First-principles data

| Compound | Symmetry | Case | Method | Remark | Result |
|---|---|---|---|---|---|
| bare bixbyite In2O3(111) | - | reaction In(hfac)3* + 3 H* (on O) → In vacancy holding 3 H + In(hfac)3(g) at a top In atom (originally bonded to 5 O), 1.78 nm² cell | RPBE//r2SCAN+rVV10 | not checked against measurements; a state may be metastable; crowded by its periodic images | energy to desorb the etch product -0.97 eV |
| gallium(III) arsenide | - | F at the As position, charge +2, F relaxed off the site, no free-carrier scattering | HSE06 (partly with r2SCAN force constants) + T-matrix and Boltzmann transport | the same calculation in r2SCAN missed its lab check on dopants that give free carriers; the defect's scattering is probably a little low | phonon thermal conductivity at 300 K and a defect density of 1 × 10¹⁷ cm⁻³ 46.1 W m-1 K-1; lattice thermal conductivity (LTC) with 1 × 10^18 defects/cm^3 at T = 300 K 45.0 W m-1 K-1; κ_lat(300 K) at a defect concentration of 1×10¹⁹ cm⁻³ 37.4 W m-1 K-1; phonon thermal conductivity at 300 K and a defect density of 1 × 10²⁰ cm⁻³ 18.8 W m-1 K-1; phonon heat conductivity for 1 × 10²¹ defects per cubic centimeter at 300 K 6.44 W m-1 K-1 |
| gas-phase reaction ZnI2 → Zn + I2 | - | - | r2SCAN+rVV10//PBE0-D3(BJ) | not checked against measurements | enthalpy of reaction at 298 K 286.9 kJ/mol |
| amorphous Si3N4 with 4.3 NH2 and 4.3 NH per nm² | - | reaction Mo(cht)(CO)3 → Mo(cht)(CO)2* + CO (Mo(cht)(CO)3 = tricarbonyl(cycloheptatriene)molybdenum), 1.16 nm² cell | ωB97M-V//r2SCAN+rVV10 | r2SCAN+rVV10 missed its lab check on barriers; its edge-sharing tetrahedra may be unusually reactive; one patch of a glass that a learned potential made; the slab has a lower form | activation energy Ea referenced to the adsorbed state 1.51 eV; transition-state energy relative to the separated reactants 0.54 eV |
| Cu at the (11-22)[1-100] symmetric tilt grain boundary in hcp Ru | - | 1.06 solute atoms per nm² | r2SCAN | this method missed its lab check | minimum segregation energy over all sites, relative to the most stable bulk Ru site (negative if bound) -0.25 eV |
| hydroxylated α-Al2O3(0001), with 15.3 bridging OH per nm², after adsorbing 5.8 HCl per nm² | - | removal of one surface atom as H2O(g), 1.37 nm² cell | rev-vdW-DF2//r2SCAN+rVV10 | not checked against measurements; an upper bound | E_removal (easiest site found, any ligands from the surface) 1.35 eV |
| Si vacancy near the Si3N4/Si(001) interface | - | 3.8 Å into the Si from interface 2, at a site bonded to 4 Si | HSE06 | one site in one model | total spin moment in charge state 0 0.00 μB; shortest Si–Si internuclear distance across the vacancy with defect charge q = 0 2.56 Å; largest Hirshfeld atomic magnetic moment, on Si, in charge state 0 -0.14 μB |
| (101) surface of α-cristobalite SiO2 with a single-silanol density of 4.9 nm⁻² | - | N atom (in C6H18N3Si; bonded to 2 C and Si; one of 2 alike) of the adsorbed product of the step O-H* + SiH(NMe2)3 → O-Si(NMe2)3* + H2, coverage 0.61 per nm² | PBEsol ΔSCF on r2SCAN+rVV10 geometries | its lab check passed, but had no case like this; the product may have lower forms | N 1s core ionization energy (relative to the vacuum level of the surface with no adsorbate, calibrated using one experimental peak) 404.12 eV |
| boron-doped wurtzite GaN (2.08% of cation sites) | - | stress-free, one quasi-random Ga47BN48 cell, single domain | HSE06 | not checked against measurements | stiffness coefficient C11 372 GPa; stiffness coefficient C12 135 GPa; stiffness coefficient C13 98 GPa; stiffness coefficient C33 406 GPa; stiffness coefficient C44 102 GPa |
| 2L α-In2Se3 (AbBcA/BaCcB, tetrahedral sides outward) | - | at -4% biaxial strain, sites lettered from the bottom, anions in capitals | HSE06 on r2SCAN+rVV10 geometries | not checked against measurements; a layer's own planes slip at some shifts, so it may keep its form only by symmetry | calculated energy band gap 1.38 eV |
| SiBr4 adsorbed on the Si-terminated (112) surface of tetragonal WSi2 | - | - | detailed balance with unit sticking on optB88-vdW//rev-vdW-DF2 | the same calculation in rev-vdW-DF2 missed its lab check on binding energies | log10 of the rate constant for desorption in s⁻¹ at 200 °C 10.4; log10 of the rate constant for desorption in s⁻¹ at 300 °C 11.3; log10 of the rate constant for desorption in s⁻¹ at 400 °C 12.0 |
| elementary step Co(CO)2* + * → Co(CO)* + CO* on Co(0001) | - | - | harmonic transition-state theory on optB88-vdW//rev-vdW-DF2 | the same calculation in rev-vdW-DF2 missed its lab check on barriers | log10 kf(200 °C) in s⁻¹ 10.2; log10 kf(300 °C) in s⁻¹ 10.7; log10 kf(400 °C) in s⁻¹ 11.1; log10 of the reverse reaction rate per site in s⁻¹ at unit coverages and 300 °C 11.6 |
| the reaction SiHOC(CH3)(CHC(CH3)(O))* → SiOC(CH3)(CHC(CH3)(O))* + H* on Mo(110) | - | - | r2SCAN+rVV10//rev-vdW-DF2 | the same calculation in rev-vdW-DF2 missed its lab check | reaction barrier measured from the adsorbed reactant 0.40 eV |
| O3 bound to hydroxylated monoclinic HfO2(001), areal density of bridging OH 7.6/nm² | - | coverage 0.95 per nm², intact | r2SCAN+rVV10 | - | q_ads (Bader, net) -0.24 e; shift in the local vacuum level above the surface upon adsorption 0.08 eV; size of the Hirshfeld-partitioned spin moment on the adsorbed species 0.27 μB |
| monoclinic indium gallium zinc oxide | P2/m | Mn at the Ga position, Ga and Zn ordered in rows, charge 0, spin 2, about Cs symmetry, nucleus: In with 6 O at 2.15 to 2.27 Å, 3.66 Å from the atom with the most spin | r2SCAN on HSE06 geometries | - | quadrupolar coupling constant CQ of ¹¹⁵In 206 MHz; spin density integrated over the atom's Voronoi cell 0.003 electrons |
| the gas-phase dissociative ionization e⁻ + GeH(SiH3) → Ge(SiH3)⁺ + H + 2 e⁻ | - | - | r2SCAN-D4//ωB97X-D3(BJ) | not checked against measurements | Eth (thermochemical, 0 K) 10.52 eV |
| the gas-phase reaction [Hf(SiH3)4]2 → 2 Hf(SiH3)4 | - | - | a collision-limit estimate on r2SCAN-D4//PBE0-D3(BJ) | not checked against measurements | upper bound on log10(k∞/s⁻¹) at 200 °C -24.9; upper bound on log10(k∞/s⁻¹) at 300 °C -16.1; upper bound on log10(k∞/s⁻¹) at 400 °C -10.0 |
| single gas-phase pair of neutral Ru and Ir atoms | - | lowest electronic state found | scalar-relativistic r2SCAN | - | energy of the next electron configuration found above the lowest at 1.8 Å separation 0.08 eV; energy of the next electron configuration found above the lowest at 2 Å separation 0.30 eV |
| Σ11 (332)[1-10] symmetric tilt grain boundary in diamond-cubic Si | - | - | r2SCAN | not checked against measurements; may depend on the cell's size | W_sep 2.91 J m-2 |
| hexagonal ordered Mg0.75Hg0.25 | P63/mmc | r2SCAN structure | r2SCAN | - | G/A (ballistic) across (0001) 0.338 ×10¹⁵ S/m²; G/A (ballistic) across (10-10) 0.399 ×10¹⁵ S/m²; G/A (ballistic) across (11-20) 0.400 ×10¹⁵ S/m²; G/A (ballistic) across (10-11) 0.383 ×10¹⁵ S/m² |
| otherwise H-saturated Si(001)(2×1) | - | reaction SiHCl(g) → SiHCl* (addition to dangling bonds; the Si atom bridges the two sites) at the two atoms of one dimer (bare Ge and bare Ge), 2.36 nm² cell | RPBE//r2SCAN+rVV10 | r2SCAN+rVV10 missed its lab check on barriers; a barrierless path may exist; other bonds change too | backward reaction barrier 0.06 eV |
| fourth intermediate in the aqueous cleavage of the Si-N bond of Si(NH2)2F-NHSiH3 (a cluster model of silicon nitride) by water (helped by H2SO4) | - | 3 further explicit waters, etchant at 1 mol/L, its parts already together, associative path; at this point: adduct | ωB97M-V/SMD//B3LYP-D4 | - | Wiberg bond order between the central Si and the leaving N 0.68; net atomic charge of the silicon centre from intrinsic atomic orbitals 1.79 e; IAO atomic charge on the departing N atom -1.19 e |
| gas-phase dissociative electron attachment e⁻ + Zr(NMe2)(OH)2 → Zr(OH)2⁻ + NMe2 | - | - | ωB97M-V//ωB97X-D3(BJ) | not checked against measurements | Eth (thermochemical, 0 K) 3.39 eV |
| bare CoSi2(111), ending in a Si-Co-Si trilayer | - | O atom (in C2CoNO3; bonded to C; one of 2 alike) of reacted Co(CO)3(NO) (split into C2CoNO3 (on Co and Si) and CO (on Co)), coverage 0.91 per nm² | RPBE ΔSCF on r2SCAN+rVV10 geometries | its lab check passed, but had no case like this; other products may be lower | binding energy Eb of the oxygen 1s level with respect to the Fermi energy after calibration to one experimental line 532.62 eV |
| β-Sn symmetric tilt GB (rotation axis [1-10], GB plane (221)) | - | - | PBEsol | the same calculation in r2SCAN missed its lab check; the boundary is a wide layer | specific grain boundary energy 0.346 J m-2 |
| SiF2O(SiH2O) ring + OH⁻ reaction (aqueous, Si-O cleavage at SiF2-O, strained SiO2 cluster model) | - | 3 further explicit waters, etchant at 1 mol/L, associative path | PBE0-D3(BJ)/SMD//B3LYP-D4 | this method missed its lab check; the change with temperature is unreliable; rough, as its top isn't a saddle | lg(k/s⁻¹) per bond from Eyring theory at 80 °C and c(etchant) = 1 mol/L 6.1 |
| hexagonal gallium(III) nitride | P63mc | O_N at the (0001) extrinsic stacking fault, charge +1 | r2SCAN | - | QTAIM charge of O in the site adjacent to the fault plane -1.34 e; d_min(O–X) at the site nearest the fault plane, X = any neighboring atom 2.028 Å; Q_Bader(O), far from the fault -1.35 e; distance between O and its closest neighboring atom, far from the fault 2.029 Å |
| aluminium nitride | - | Sc at the Al position, neutral, 1e20 defects/cm³ | PBEsol (partly with r2SCAN force constants) + T-matrix and Boltzmann transport | the same calculation in r2SCAN missed its lab check | lattice thermal conductivity perpendicular to the c axis at 300 K 189 W m-1 K-1; lattice thermal conductivity along the c axis at 300 K 177 W m-1 K-1 |
| undoped tetragonal Hf0.75Zr0.25O2 (P42/nmc) with charge-uncompensated vacancies on 4.69% of O sites | - | stress-free, one quasi-random Hf24Zr8O61 cell | LDA | not checked against measurements | calculated energy band gap (counting any defect levels) 0.74 eV |
| an isolated pair of neutral Cs and Bi atoms | - | lowest electronic state found, head-on collision, by centre-of-mass energy | scalar-relativistic LDA | not checked against measurements | apsis of the collision at 300 eV 1.067 Å; apsis of the collision at 1000 eV 0.796 Å; apsis of the collision at 3000 eV 0.583 Å |
| Si substituting for Al at the 180° domain wall on (21-30) in wurtzite AlN | - | an IDB* with a kink every 2½ cells, whose step moves those kinks, at +2% biaxial strain across the polar axis, charge +1, one defect per 82 Å² of wall | r2SCAN+rVV10 | - | min. Si bond length (most stable DW site) 1.78 Å; Bader partial charge of the silicon atom at its most favorable site at the domain wall 3.15 e; shortest bond length of Si in the energetically favored domain 1.78 Å; QTAIM (Bader) net charge of Si in its favored domain 3.14 e |
| non-crystalline In–Ga–Zn oxide with [In]:[Ga]:[Zn] = 2:1:1 | - | O atom (bonded to 3 In and 1 Ga; 2.75 Å from the defect) at an O vacancy (charge 0; the missing O was bonded to 3 In and 1 Zn; nearest metals Zn at 1.8 Å, In at 1.9 Å, In at 2.1 Å, In at 2.2 Å and In at 3.6 Å) | LAK on r2SCAN geometries | such values missed their lab check; a learned potential made the glass; includes a lasting rearrangement of the glass | ¹⁷O quadrupole coupling C_Q (eQV_zz/h) -2.65 MHz |